Simulation summary

HoNi2B2C in I4/mmm by mBEEF => density of states within about 0.2 eV of the Fermi level 0.670 states/eV per atom, spin polarisation near the Fermi level -36.56 %, largest spin moment on one atom 3.731 μB
SrZn2InGa(100) in Imm2, 8.7 Å thick by BLYP => density of states within about 0.2 eV of the Fermi level 0.443 states/eV per atom
Ir3PtAl4 in P4/mmm by DFT-HSE06 => density of states within about 0.2 eV of the Fermi level 0.134 states/eV per atom
Co2AgCu(11-20) in R-3m, 5.2 Å thick by DFT-PBEsol => density of states within about 0.2 eV of the Fermi level 1.078 states/eV per atom, spin polarisation near the Fermi level -61.87 %, largest spin moment on one atom 1.864 μB
PdNiSb(110) in F-43m, 6.2 Å thick by TM => density of states within about 0.2 eV of the Fermi level 0.817 states/eV per atom
W4Mo4Cr in Fmmm, (010) surface, 4.7 Å film by DFT-HSE06 => density of states within about 0.2 eV of the Fermi level 0.619 states/eV per atom
Rb4NiO4(010) in C2/m, 12.7 Å thick by DFT-PBEsol => density of states within about 0.2 eV of the Fermi level 0.934 states/eV per atom, spin polarisation near the Fermi level -99.84 %, largest spin moment on one atom 0.813 μB
Co2N, (100) film, about 8 Å thick, with Cu for the outermost Co by DFT-PBEsol => density of states within about 0.2 eV of the Fermi level 0.880 states/eV per atom
YAlC in Cmcm by vdW-DF-cx => density of states within about 0.2 eV of the Fermi level 0.137 states/eV per atom
Ti2WNi(110) in P4/mmm, 6.6 Å thick by DFT (LDA) => density of states within about 0.2 eV of the Fermi level 1.412 states/eV per atom
ScCuB in Cmcm by DFT-HSE06 => density of states within about 0.2 eV of the Fermi level 0.241 states/eV per atom
RhPd3 in I4/mmm by DFT-PBEsol (remark: doubtful: the average over energy may be far from the value at the Fermi level itself, and can even change the other way) => density of states within about 0.2 eV of the Fermi level 1.844 states/eV per atom